O vacancy in α-Bi2O2(SeO3) (Aem2) (site 4a at 0 0 0.25) was studied in DD-RSH-CAM (remark: further charges may be stable), where its (2+/0) charge transition level above the VBM equals 3.24 eV and its (2+/0) charge transition level below the CBM equals 1.64 eV.

The (001) surface plane of Mg$_6$Sn$_2$Ge (Immm) (top layer half a plane of Mg$_2$Ge, then Mg$_2$Sn) was studied in r²SCAN, where its calculated band gap at the surface equals 0.32 eV.

Within HSE, an aluminum dopant on a silicon site in La$_3$AgSiS$_7$ (P6$_3$) is found to have a (+/-) charge transition level above the VBM of 0.35 eV and a (+/-) charge transition level below the CBM of 2.45 eV.

Within r²SCAN, a pair made of a silicon dopant on a zirconium site and fluorine at an interstitial site in monoclinic ZrO$_2$ (P2$_1$/c) (remark: Si_Zr–F_i(+1) can rearrange into a lower defect; the host may rearrange around Si_Zr–F_i(0); Si_Zr–F_i can rearrange into a lower defect; the host may rearrange around Si_Zr–F_i(+1)) is found to have a (+/0) charge transition level above the VBM of -0.43 eV.

Within r²SCAN with HSE06 band edges, an oxygen self-interstitial in post-titanite CaGe$_2$O$_5$ (under the most favorable growth conditions for the defect) (remark: further charges may be stable) is found to have a ΔE$_f$(q = +1) with the Fermi energy at the VBM of 2.02 eV, a ΔE$_f$(q = 0) with the Fermi energy at the VBM of 3.33 eV, a ΔE$_f$(q = -1) with the Fermi energy at the VBM of 6.12 eV and a ΔE$_f$(q = -2) with the Fermi energy at the VBM of 9.25 eV.

Within r²SCAN+rVV10, the (010) surface of MgZnSe2 (Pmn21) (ending in MgSe over MgSe, from the bulk band edges) is found to have an IP of 6.19 eV.

Within HSE, a bromine dopant on a sulfur site in Zn$_4$(P$_2$S$_6$)$_3$ (C2/m) (Wyckoff 8j, x = 0.08, y = 0.35, z = 0.34) is found to have a (+/0) charge transition level above the VBM of 1.60 eV, a (+/0) charge transition level below the CBM of 1.17 eV, a (0/-) charge transition level above the VBM of 1.70 eV and a (0/-) charge transition level below the CBM of 1.07 eV.

A pair made of a tungsten dopant on a hafnium site and a zirconium vacancy in ordered Hf$_{0.5}$Zr$_{0.5}$O$_2$ (Pc) (modeled as an ordered alloy) was studied in PBE0 (remark: some electrons of W_Hf–v_Zr(-7) may be the host's own; W_Hf–v_Zr(-7) may not be converged; a level of W_Hf–v_Zr may be missing), where its (4-/7-) charge transition level above the VBM equals 5.79 eV.

A random mixed crystal of Co$_{0.5}$Mg$_{0.5}$F$_2$ (P4$_2$/mnm) was studied in r²SCAN+U, where its mean atomic volume equals 11.3 Å³ per atom.

The (001) surface plane of Ca$_3$Zn$_2$Sn$_4$ (C2/m) (top layer ZnSn, then Ca) was studied in r²SCAN, where its specific surface energy equals 0.76 J/m².

Within r²SCAN, a neutral fluorine vacancy in rock-salt KF (neutral charge state, unpaired electrons: 1) (remark: not checked against measurements) is found to have an E$_{form}$ vs. ½ F$_2$(g) of 6.59 eV.

A lead dopant on a bismuth site in Bi$_2$S$_6$O$_{21}$ (P-1) (2i position, fractional coordinates 0.08, 0.09, 0.26) was studied in r²SCAN with HSE06 band edges (remark: further charges may be stable), where its (0/-) charge transition level above the VBM equals 1.81 eV and its (0/-) charge transition level below the CBM equals 4.14 eV.

A dilute solid solution of gallium in FeB-type HfSi was studied in r²SCAN (remark: it replaces Si; with a chemical potential of -0.93 eV for the replaced atom), where its enthalpy of solution from the pure element equals -0.59 eV.

Within r²SCAN with HSE06 band edges, a lanthanum vacancy in La$_3$CuSiS$_7$ (P6$_3$) (remark: further charges may be stable) is found to have an unpaired electron number in the q = +1 state of 0.00, an unpaired electron number in the q = -2 state of 1 and an unpaired electron number in the q = -3 state of 0.00.

A lanthanum dopant on a barium site in BaMg$_3$(CO$_3$)$_4$ (R32) was studied in r²SCAN with HSE06 band edges (remark: further charges may be stable), where its emission bandwidth at 300 K for hole capture by a center of charge -1 equals 1.02 eV.

Within PBE0, a pair made of a gallium dopant on a silicon site and lithium at an interstitial site in alpha-quartz SiO$_2$ (remark: Ga_Si–Li_i(-2) can rearrange into a lower defect; the host may rearrange around Ga_Si–Li_i(-2); some electrons of Ga_Si–Li_i(-2) may be the host's own; Ga_Si–Li_i can rearrange into a lower defect; the host may rearrange around Li_i(-1)) is found to have a complex binding energy for $\mathrm{Ga_{Si}}^{-}$ + $\mathrm{Li_{i}}^{-}$ -> ($\mathrm{Ga_{Si}}$–$\mathrm{Li_{i}}$)$^{2-}$ (positive = bound) of 0.07 eV.